First-principles data

When the reaction CH3CHO* → CH3CO* + H* on Al/Cu-terminated η2-CuAl(001) (axes b < c < a) is calculated with optB88-vdW//rev-vdW-DF2 (remark: not checked against measurements), the surface reaction energy ΔE, each adsorbate in its own cell is 0.44 eV.
When a shorted Hf0.5Zr0.5O2-based FeCAP (Pca21 phase, (111) orientation) with Pt(111) electrodes (6 cation planes thick, ordered alloy, fcc Pt strained to fit the film, abrupt single-domain model, polarization counted from cubic fluorite, with Y in place of all the outermost cations and 1/2 O removed for each outermost cation at its top interface, polarized toward the top interface, at the interface that the polarization points toward) is calculated with r2SCAN+rVV10 (remark: not checked against measurements; an electrode reconstructed; the film reconstructed here), the height of the first electrode layer above the film's outermost cations is 2.83 Å, the Δz_buckling (first electrode layer) is 0.20 Å, the Q_Bader/A of the electrode's nearer half is -2.33 e/nm², the average atoms-in-molecules (AIM) charge q(O) of the film's outermost oxygen is -1.24 e and the furthest extent of the film's oxygen beyond its last cation layer towards the electrode is 0.87 Å.
When HCOOH adsorbed on Ru(0001) precovered with 2.9 tmm per nm² (1.02 nm² cell, tmm: trimethylenemethane) is calculated with r2SCAN+rVV10//rev-vdW-DF2 (remark: the same calculation in rev-vdW-DF2 missed its lab check on clean surfaces), the energy of adsorption (negative = exothermic) is -0.87 eV and the change in adsorption energy relative to the clean surface (positive = weaker binding) is 0.15 eV.
When a substitutional N impurity at the O site (N_O) in rutile SnO2 (space group P42/mnm) (net spin 1 μB at charge 0 and 0 μB at charge -1) is calculated with HISS, the offset ΔQ of the potential energy curve minima for charge states 0 and -1 is 2.42 amu^½ Å and the maximum displacement of any atom between the q = 0 and q = -1 geometries is 0.13 Å.